DFT results

La2Y2Zn3Ga [R3m] by rVV10 (remark: doubtful: it includes the strain energy of another functional's geometry) => ΔH_mix relative to La4Zn3Ga (R-3m) and Y4Zn3Ga (R-3m) 21.01 meV atom⁻¹
GaZn3YLa3 [R3m] by r2SCAN+SOC (remark: doubtful: it includes the strain energy of another functional's geometry) => ΔH_mix relative to La4Zn3Ga (R-3m) and Y4Zn3Ga (R-3m) 15.93 meV atom⁻¹